First-principles data

crystal & symmetry & theory & remark & polycrystalline transverse sound velocity [km/s] & Debye temperature from elastic constants [K] \\
\hline
La2ZnPtO6 & P21/c & DFT (PBEsol) & - & 2.416 & 349.6 \\
monoclinic Fe$_{3}$Co$_{2}$PtNi$_{6}$ & Pm, monoclinic & MACE-MPA-0 (machine-learned potential) & - & 2.948 & 432.6 \\
Cd4ZnS3Se2 & Cm & DFT (PBEsol) & - & 1.911 & 219.8 \\
tetragonal Hf$_{5}$TiZr$_{2}$O$_{2}$ & I4/mmm, tetragonal & MACE-MPA-0 (machine-learned potential) & - & 2.168 & 277.6 \\
orthorhombic Ni$_{4}$Cu$_{2}$Ag$_{2}$In$_{3}$Sn & Imm2, orthorhombic & MACE-MPA-0 (machine-learned potential) & - & 1.955 & 249.6 \\
triclinic Ca$_{4}$GeTe$_{3}$S$_{2}$ & P1, triclinic & PET-OMAD-S (machine-learned potential) & - & 2.552 & 279.8 \\
orthorhombic Mg$_{2}$Cd$_{3}$Se$_{2}$Te$_{3}$ & Imm2, orthorhombic & DFT (PBEsol) & - & 1.655 & 176.2 \\
monoclinic Li$_{2}$AlPt$_{3}$Pd$_{6}$ & C2/m, monoclinic & PET-OMAD-S (machine-learned potential) & - & 2.328 & 322.2 \\
monoclinic LaY$_{2}$Fe$_{2}$Ni$_{7}$ & C2, monoclinic & MACE-MPA-0 (machine-learned potential) & - & 2.544 & 342.5 \\
monoclinic Cd$_{2}$Hg$_{2}$SiGeSe$_{8}$ & C2, monoclinic & MACE-MPA-0 (machine-learned potential) & - & 1.577 & 172.2 \\
monoclinic Mg$_{2}$Cd$_{2}$TeS$_{3}$ & Cm, monoclinic & SOGGA & - & 1.956 & 222.4 \\
orthorhombic La$_{2}$Al$_{4}$SnSi$_{3}$ & Amm2, orthorhombic & PET-OMat-S (machine-learned potential) & doubtful: it relaxed to a cell whose proportions differ from the given one's by over 8% & 1.945 & 236.8 \\